| formula | space group | functional | density ρ [g/cm³] | nearest-neighbor distance averaged over all atoms [Å] | a-axis length [Å] | average distance from the Pb site to its 4 nearest neighbors [Å] |
|---|---|---|---|---|---|---|
| PbGe | F-43m | r²SCAN | 7.283 | 2.747 | 6.343 | 2.747 |